Calculated properties

Formula; Symmetry; Theory; Calculated band gap [eV]
Al₂WO₆; P4₂/mnm; HSEsol; 3.10
LiSb(PO4)2; C2/m; DFT (r2SCAN); 3.55